Crystal	System	Theory	Remark	Energy of the heaped or upright form less the flat-lying form [eV]
6-atom ruthenium nucleus on the clean RuO₂(110) surface	no reaction with the surface	RPBE	the same calculation in r2SCAN+rVV10 missed its lab check; the slab's magnetism may be an artefact	-1.91